Calculated properties

InGaZnO4 [P2/m], vacancy of In next to a vacancy of O, with its cations ordered, on the In site with 6 O neighbours at a mean 2.19 Å and the O site with 3 In + 1 Zn neighbours at a mean 2.12 Å, net spin 1 μB at charge +2 and 2 μB at charge +1, in a metastable form at charge +2
functional: hybrid DFT (HSE06)
remark: may be a broken-symmetry spin state; one charge is never the lowest (negative U); one charge would lose its carrier to a band; the carrier's state changes on the way, so the curve is extrapolated; from an extrapolated curve; such barriers missed their lab check, and real ones can be far lower
classical capture barrier from the configuration-coordinate curves (electron capture at charge +2): 0.80 eV

(Ca, Mo)-codoped t-ZrO₂ (P42/nmc) with dopants on 6.25% and 6.25% of cation sites, respectively, stress-free, one quasi-random Zr28Ca2Mo2O64 cell
functional: r²SCAN+rVV10
mean Bader charge of Ca: 1.60 e
mean Bader charge of Zr: 2.69 e
mean Bader charge of Mo: 2.82 e
mean Bader charge of O: -1.32 e

supported Co4 cluster on low-cristobalite SiO₂(101) covered with OSiMe3 at 2.4 groups/nm² and OH at 2.4 groups/nm²
functional: r²SCAN+rVV10
remark: this method missed its lab check; reactions weren't searched for, so a lower one may exist
energy of a form that breaks surface bonds, relative to the lowest intact form: -2.19 eV

amorphous In-Zn mixed oxide with a molar In-to-Zn ratio of 1:3, Zn atom (neighbours O at 1.97, 1.98 and 2.12 Å; H at 1.63 Å; nearest metal Zn at 2.93 Å; 1.63 Å from the defect) at interstitial H (charge -1; as H on metal; nearest metals Zn at 1.6 Å, Zn at 1.7 Å, Zn at 2.8 Å, Zn at 3.1 Å and Zn at 3.2 Å)
functional: HSE06 ΔSCF on r²SCAN geometries
remark: not checked against measurements; a learned potential made the glass; usually not the lowest form at this charge; includes a lasting rearrangement of the glass; without the cell's charged background, about 0.2 eV higher per unit of positive charge
core-level Zn 2p binding-energy shift (relative to its element's mean in the defect-free film): 0.39 eV

(10-10) surface of wurtzite (P63mc) ZnO, with water at a chemical potential of -1.5 eV from a free molecule's energy at 0 K, lowest termination found
functional: r²SCAN+rVV10
remark: this method missed its lab check
surface energy: 1.29 J/m²

alpha-Al₂O₃ [R-3c, No. 167], Cl substituting for O paired with Ga substituting for Al, charge +2, spin 1/2, about C1 symmetry, nucleus: O with 4 Al at 1.90 to 2.10 Å, 2.34 Å from the atom with the most spin
functional: r²SCAN on HSE06 geometries
quadrupole coupling eQVzz/h of ¹⁷O: -3.69 MHz
net spin on the atom (in its Voronoi cell): 0.313 electrons

2H-MoS₂ (space group P63/mmc) with N replacing 2.08% of the S atoms (7.7×10²⁰ cm⁻³), bulk layered crystal, periodic array of neutral dopants, at the undoped r2SCAN+rVV10 lattice, no spin-orbit coupling
functional: LAK on r²SCAN+rVV10 geometries
remark: not checked against measurements
shift of the valence band edge on doping (aligned at the host's cores): 0.165 eV
spectral weight kept by the valence band edge: 80 %
share of the valence band edge on N: 4.9 %
shift of the conduction band edge on doping (aligned at the host's cores): 0.058 eV
spectral weight kept by the conduction band edge: 94 %
share of the conduction band edge on N: 0.3 %

gaseous SbMe2(tBu), name: (tert-butyl)dimethylantimony
functional: binary-encounter-Bethe (BEB) theory on Hartree-Fock orbitals with an ωB97M-V threshold
remark: this method missed its lab check
peak total electron-impact ionization cross section: 21.3 Å²

one Sr interstitial in phosphorus-doped silica glass with one P per eight Si, charge +2, mean over cells
functional: r²SCAN+rVV10 on r²SCAN geometries
remark: not checked against measurements; the glass is a bond-switching model
barrier to migrate 10 Å from its lowest site: 1.97 eV

β-Ga₂O₃ [C2/m, No. 12], In substituting for Ga paired with Mg substituting for Ga, charge +1, spin 1, on the Ga site with 6 O at a mean 2.00 Å and the Ga site with 6 O at a mean 2.00 Å, about C1 symmetry, nucleus: Ga with 4 O at 1.81 to 1.92 Å, 1.92 Å from the atom with the most spin
functional: PBEsol on HSE06 geometries
remark: the isotropic part lacks core polarization
isotropic ⁶⁹Ga hyperfine coupling a: -31.9 MHz
axial ⁶⁹Ga hyperfine coupling b (A∥ = a + 2b): 0.97 MHz

cubic C [Fd-3m, No. 227], Zn at an interstitial site
functional: r²SCAN with HSE06 band edges
remark: a lower state may be missing; not converged with the cell's size; a charge may not be stable; the host's gap may be too narrow
transition level above valence band (-1/-2): 5.01 eV
transition level below conduction band (-1/-2): 0.29 eV

tetragonal TaP [I4₁md, No. 109], freestanding (001) thin film (t = 0.57 nm), 4 atomic layers, unlike faces with the top one Ta-terminated, with 9 N atoms/nm² adsorbed in an ordered layer on the top face, 300 K, current along the more conductive in-plane <100> axis
functional: PBEsol + non-self-consistent spin-orbit coupling on rescaled r²SCAN geometries
remark: not checked against measurements
ballistic conductance per width: 6.27 G₀/nm
ballistic conductance per cross-sectional area: 0.857 ×10¹⁵ S/m²
ratio to the bulk's ballistic conductance per area: 24.0
ratio to the bulk's conductivity (at the same constant relaxation time): 21.0